Computed values

crystal  space group  method  permittivity at 633 nm (ε1)  permittivity at 633 nm (ε2)
yttrium rhodium platinum germanide Y<sub>2</sub>RhPt<sub>3</sub>Ge<sub>4</sub>  No. 115  DFT (r2SCAN)  -4.1  17
YbPtIn intermetallic  No. 189  DFT (r2SCAN)  -7.5  15
tantalum gallium boride Ta<sub>5</sub>Ga<sub>3</sub>B  No. 193  DFT (r2SCAN)  6.7  23
yttrium scandium sulfide Y<sub>4</sub>ScS<sub>5</sub>  No. 139  DFT (r2SCAN)  -6.9  2.0
CaYMgAg intermetallic  No. 99  DFT (r2SCAN)  -4.3  8.4
Mg<sub>2</sub>InSn<sub>2</sub> intermetallic  No. 127  DFT (r2SCAN)  -27  46
Sc4Pd2AgGa  R-3m  DFT (r2SCAN)  -2.1  7.5
Zr<sub>5</sub>PtZn<sub>4</sub> intermetallic  No. 123  DFT (r2SCAN)  1.6  24
MnCo<sub>5</sub> intermetallic  No. 65  DFT (r2SCAN)  1.2  21
Ba<sub>2</sub>Au<sub>3</sub>Bi intermetallic  No. 69  DFT (r2SCAN)  -0.88  11
Ca<sub>4</sub>RhAu intermetallic  No. 15  DFT (r2SCAN)  -6.8  11
Ag5Ga2  C2/c  DFT (r2SCAN)  -18  16
TiTaRhIr  I-4m2  DFT (r2SCAN)  11  24
La<sub>6</sub>Au<sub>5</sub>Sn intermetallic  No. 65  DFT (r2SCAN)  -7.4  15
calcium platinum antimonide CaPtSb  No. 62  DFT (r2SCAN)  5.6  8.3
Ti<sub>2</sub>Pt<sub>3</sub>Zn<sub>2</sub> intermetallic  No. 166  DFT (r2SCAN)  3.2  20
Mg<sub>4</sub>ZrPt<sub>15</sub> intermetallic  No. 123  DFT (r2SCAN)  4.4  31
Li2ScHfPd2In2  P-4m2  DFT (r2SCAN)  9.0  23
strontium magnesium germanide SrMg<sub>2</sub>Ge  No. 129  DFT (r2SCAN)  12  22
La2NiIn8  P4/mmm  DFT (r2SCAN)  -11  28
Zr3GeCN  P-3m1  DFT (r2SCAN)  -4.8  21
strontium gallium silicide Sr<sub>3</sub>Ga<sub>2</sub>Si<sub>3</sub>  No. 63  DFT (r2SCAN)  6.6  13
Ba<sub>2</sub>GaAsN  No. 11  r2SCAN+rVV10  7.2  4.4
CaNi<sub>3</sub>Sn<sub>2</sub> intermetallic  No. 194  DFT (r2SCAN)  -2.9  11